amorphous HfO2 with 6.7 OH per nm², reaction SiMe2(NMe2)2 → SiMe2(NMe2)* + NMe2* (SiMe2(NMe2)2 = bis(dimethylamino)dimethylsilane), 1.19 nm² cell
functional: ωB97M-V//r2SCAN+rVV10
remark: not checked against measurements; one patch of a glass that a learned potential made; other bonds change too
reaction energy (from the separated reactants to the adsorbed products, with the surface annealed): -0.84 eV

OH-terminated amorphous SiO2 (4.1 OH nm⁻²), reaction O-[C3H9Si]* + Hf(MeCp)2Me2 → O-Hf(MeCp)2Me* + [C3H9Si]Me (Hf(MeCp)2Me2 = dimethylbis(methylcyclopentadienyl)hafnium) at a full inhibitor layer of (dimethylamino)trimethylsilane (bound by SiMe3(NMe2) + H* → SiC3H9* + C2H7N; 2.8 per nm²), 1.45 nm² cell
functional: ωB97M-V//r2SCAN+rVV10
remark: not checked against measurements; a higher saddle may lie on the way; one patch of a glass that a learned potential made; the slab has a lower form
transition-state energy (relative to the separated reactants): 2.33 eV
activation barrier (from the adsorbed state): 3.07 eV

clean Ru(0001), HfCl4 adsorbed on a full inhibitor layer of thiophene (bound by thiophene → C4H4S*; 2.5 per nm²), 1.57 nm² cell, gas at 10 Pa
functional: transition-state theory on optB88-vdW//r2SCAN+rVV10
remark: not checked against measurements; with estimated vibrations
log10 of the equilibrium fractional coverage by the intact molecule, ignoring reactions (250 °C): -4.4

Ti(NH2)Cl3(ads) → TiCl3(ads) + NH2(ads) on mixed-terminated (N/Ti) TiN(100)
functional: harmonic transition-state theory on rev-vdW-DF2
remark: this method missed its lab check on barriers
log10 of the forward rate constant in s⁻¹ (200 °C): -4.8
log10 of the forward rate constant in s⁻¹ (300 °C): -1.6
log10 of the forward rate constant in s⁻¹ (400 °C): 0.8
log10 of the backward rate constant in s⁻¹ (300 °C, per site at unit coverages): 11.1

OH-terminated amorphous Al2O3 (7.2 OH nm⁻²), reaction O-H* + MoO2Cl2 → O-MoO2Cl* + HCl at a full inhibitor layer of 1,2,4-triazole (bound by triazole + OH* → C2H2N3* + H2O; 2.7 per nm²), less one molecule per cell,, 1.11 nm² cell, gas at 10 Pa
functional: transition-state theory on optB88-vdW//r2SCAN+rVV10
remark: not checked against measurements; one patch of a glass that a learned potential made; the slab has a lower form; with estimated vibrations
Arrhenius activation energy of the reaction from the adsorbed state (400 °C): 0.67 eV
log10 of the rate constant of the reaction from the adsorbed state in s⁻¹ (400 °C): 8.2
log10 of the reaction probability per collision (400 °C): 0.0

dissociation of adsorbed Mo(CH3) into Mo* and CH3* on Mo(321)
functional: harmonic transition-state theory on optB88-vdW//rev-vdW-DF2
remark: the same calculation in rev-vdW-DF2 missed its lab check on barriers; no saddle, as the path falls straight to the products
log10 of the forward rate constant in s⁻¹ (200 °C): 12.4
log10 of the forward rate constant in s⁻¹ (300 °C): 12.5
log10 of the forward rate constant in s⁻¹ (400 °C): 12.5
log10 of the backward rate constant in s⁻¹ (300 °C, per site at unit coverages): 10.4

InGaZnO4 (P2/m), vacancy on the zinc sublattice (V_Zn), with its cations ordered, net spin 1 μB at charge +1 and 0 μB at charge 0
functional: r2SCAN meta-GGA
remark: one charge is never the lowest (negative U); this method missed its lab check
transition level above valence band (+1/0): 0.32 eV
transition level below conduction band (+1/0): 1.47 eV

HfO2 on the In-terminated InAs(001) surface, O atom (bonded to 2 Hf at 2.05 to 2.11 Å and 1 In at 2.16 Å; 0.7 Å into the amorphous HfO2 from the interface) in a stack
functional: r2SCAN ΔSCF on HSE06 geometries
remark: atoms' shifts narrowly missed their lab check; one small model of the interface
core-level O 1s binding-energy shift (relative to the mean line inside the amorphous HfO2): -0.47 eV

Sr3Ti2O7 member of the Ruddlesden-Popper homologous series, (001) film clamped to the lattice of LaNiO3, space group Ccce, the ideal Ruddlesden-Popper cell's axes a ≤ b
functional: DFT (PBEsol)
remark: the same calculation in r2SCAN+rVV10 missed its lab check; r2SCAN+rVV10 missed a lab check of how strain shifts anatase's soft mode
soft-mode frequency along a: 122 cm-1
soft-mode frequency along b: 122 cm-1
soft-mode frequency along c: 204 cm-1
soft-mode share of the ionic permittivity along a: 0.11
soft-mode share of the ionic permittivity along b: 0.11
soft-mode share of the ionic permittivity along c: 0.41

sphalerite-structure GaN:Y (25 at.% of cations), stress-free, one quasi-random Ga36Y12N48 cell
functional: r2SCAN+rVV10
volume per cation site: 25.55 Å³

the gas-phase dissociation GeMe2(vinyl) → GeMe(vinyl) + CH3
functional: B2GP-PLYP-D3(BJ)//ωB97X-D3(BJ)
remark: not checked against measurements
bond dissociation energy at 0 K: 1.96 eV

4H-SiC, tungsten at the silicon position (W_Si), 4H polytype, charge +1, spin 1/2, on the quasi-cubic site of Si, about Cs symmetry, nucleus: Si with 4 C at 1.87 to 1.90 Å, 3.09 Å from the atom with the most spin
functional: DD-PBE0 on HSE06 geometries
net spin on the atom (in its Voronoi cell): 0.022 electrons

orthorhombic NiSi (Pnma), manganese at the nickel position (Mn_Ni)
functional: DFT (PBEsol)
remark: not checked against measurements
lowest principal value of the elastic dipole (positive if it expands the crystal): -1.4 eV
middle principal value of the elastic dipole (positive if it expands the crystal): 0.1 eV
highest principal value of the elastic dipole (positive if it expands the crystal): 3.2 eV

SiClN(C(CH3)(NCH(CH3)2))(CH(CH3)2) adsorbed on Ni-terminated δ-Ni2Si(100) (axes b < a < c)
functional: rev-vdW-DF2
remark: this method missed its lab check
formation energy (against CH4(g), NH3(g), SiH4(g), HCl(g) and H2(g)): 3.04 eV

adsorbed SiCl4 on a hydroxylated monoclinic ZrO2(-111) slab with 2.3 terminal OH, 2.3 bridging OH and 2.3 H2O per square nanometre, coverage 0.75 per nm², reacted: split into SiCl3 (on O) and Cl (on Zr), 1 Si-Cl bond opened
functional: rev-vdW-DF2//r2SCAN+rVV10
remark: not checked against measurements; other products may be lower
reactive adsorption energy from the gas (negative if exothermic): -2.00 eV

a-InGaO (In:Ga = 3:1), In atom (bonded to 5 O; 3.78 Å from the defect) at interstitial H (charge +1; as a hydroxyl; nearest metals Ga at 2.4 Å, In at 2.5 Å, Ga at 2.5 Å, In at 2.5 Å and In at 2.6 Å)
functional: r2SCAN meta-GGA
remark: such values missed their lab check, which had only other elements; a learned potential made the glass; the structure isn't a minimum in HSE06
quadrupole coupling C_Q of ¹¹⁵In: 186 MHz
field-gradient asymmetry η: 0.76

aqueous Sb(OH)2-OSb(OH)2, before any attack on the bond shown by the dash
functional: ωB97M-V/SMD//B3LYP-D4
Sb-O Wiberg bond order (bond to the leaving group): 0.71
intrinsic atomic orbital charge on the central Sb: 1.59 e
intrinsic atomic orbital charge on the leaving O: -1.02 e
HOMO energy: -9.586 eV
LUMO energy (may be a diffuse state): 0.542 eV

CH3CCH* on tetragonal MoSi2(110) (Mo/Si termination)
functional: optB88-vdW//rev-vdW-DF2
remark: the same calculation in rev-vdW-DF2 missed its lab check
adsorption energy (negative if bound): -2.89 eV
formation energy (against CH4(g) and H2(g)): 1.88 eV

the gas-phase dissociative ionization e⁻ + AsH2(NEt2) → AsH2 + NEt2⁺ (rearranged) + 2 e⁻
functional: r2SCAN-D4//ωB97X-D3(BJ)
remark: not checked against measurements
thermochemical threshold energy at 0 K: 7.21 eV

zinc-blende GaAs (F-43m), As on Ga's site, net spin 0 μB at charge +2 and 1 μB at charge +1
functional: r2SCAN meta-GGA
mass-weighted displacement ΔQ between the charge states (+2/+1): 1.72 amu^½ Å
largest displacement of an atom between the charge states (+2/+1): 0.08 Å

interstitial O2 molecule in a-InZnO with In:Zn = 2:1, at a site beside a void where it rests at charge 0 as a triplet O2 molecule, with O bonded to no metal, and O bonded to Zn at 2.27 Å, Zn at 2.45 Å
functional: HSE06 (relaxed in HSE06)
remark: a learned potential made the glass; not checked against measurements, and a related check on crystals missed; one site in one model
transition level below conduction band (0/-2): 0.29 eV
transition level below conduction band (0/-1): 0.30 eV
transition level below conduction band (-1/-2): 0.28 eV

reaction SiIN(CH3)2* → N(CH3)2* + SiI* on Si/Ti-terminated C54-TiSi2(131) (axes a < b < c)
functional: RPBE//rev-vdW-DF2
remark: not checked against measurements; a bond is so stretched that an adsorbate may be little more than its pieces; the surface itself rearranges
reaction energy (each species adsorbed separately): 0.83 eV

amorphous mixed oxide of indium, gallium and zinc in the atomic proportions 2:2:1, O atom (neighbours Ga at 1.90 Å (which has 3 O), In at 2.14 Å (5 O), In at 2.14 Å (5 O); 2.89 Å from the defect) at interstitial H (charge -1; as H on metal; nearest metals Ga at 1.6 Å, In at 2.5 Å, Zn at 3.3 Å, Zn at 3.3 Å and In at 3.3 Å)
functional: HSE06 on r2SCAN geometries
remark: such values missed their lab check; a learned potential made the glass; usually not the lowest form at this charge
quadrupole coupling C_Q of ¹⁷O: 5.45 MHz
field-gradient asymmetry η: 0.49

wurtzite Al0.67Sc0.33N with 4.17% Y on the cation sublattice, stress-free, one quasi-random Al30Sc16Y2N48 cell, lowest unconstrained path found for polarization reversal in 48 formula units
functional: DFT-LDA
remark: not checked against measurements
switching barrier: 56.3 meV per formula unit